{"compound": "SiMe3(OH) adsorbed on Si(100)-(2×1), with one H on each dimer atom", "system": "intact molecule, surface coverage 0.85 nm^-2", "method": "r2SCAN+rVV10", "remark": "not checked against measurements", "adsorption energy (negative if bound) [eV]": -0.37}
{"compound": "F₂/a-SiO₂ with 4.1 surface OH groups per nm²", "system": "intact molecule, surface coverage 0.69 nm^-2", "method": "r2SCAN+rVV10", "remark": "this method missed its lab check; one small patch, and a learned potential made the glass; the surface is metastable, as it has a lower form; at best metastable, as a reacted form is lower in r2SCAN+rVV10", "adsorption energy (negative if bound) [eV]": -0.33}
{"compound": "NH₃ on hydroxyl-covered α-Al₂O₃ (0001) with μ1-OH and bridging OH densities of 5.1 and 5.1 nm⁻², respectively", "system": "intact molecule, surface coverage 0.73 nm^-2", "method": "RPBE-D3//r2SCAN+rVV10", "remark": "not checked against measurements; at best metastable, as a reacted form is lower in r2SCAN+rVV10; a bond of the surface opens", "adsorption energy (negative if bound) [eV]": -1.03}
{"compound": "atomic F adsorbed on aminated monoclinic HfO2(001), with 3.8 bridging NH2 and 3.8 bridging OH per nm²", "system": "areal density of adsorbates: 0.95 nm⁻²", "method": "HSE06-D3//r2SCAN+rVV10", "remark": "not checked against measurements; the surface is metastable, as it has a lower form; a bond of the surface opens", "adsorption energy (negative if bound) [eV]": -2.90, "E(adsorbate/surface) − E(surface) − ½E(F₂) [eV]": -2.13}